Computed values

Rh (rhodium metal) [Fm-3m, No. 225], pure shear stress on the (111) plane in the [-1-12] direction by DFT-r2SCAN -> minimum Rh–Rh distance at maximum stress among atoms that are neighbors in the unstrained crystal 2.53 Å, maximum Rh-Rh distance at maximum stress among pairs that are neighbors at zero strain 2.91 Å